Computed values

[DFT-r2SCAN] triclinic Tm2Cu(SO4)2(TeO3)2 in P-1: elastic tensor component C24 = -0.8 GPa, elastic tensor component C25 = -5.9 GPa, elastic tensor component C26 = -3.7 GPa, elastic tensor component C34 = -0.8 GPa, elastic tensor component C35 = -2.6 GPa, elastic tensor component C36 = 11.6 GPa
[DFT-r2SCAN] MnCo5Ga4 in P4/mmm: elastic tensor component C11 = 235 GPa, elastic tensor component C12 = 144 GPa, elastic tensor component C13 = 135 GPa, elastic tensor component C33 = 295 GPa, elastic tensor component C44 = 123 GPa, elastic tensor component C66 = 137 GPa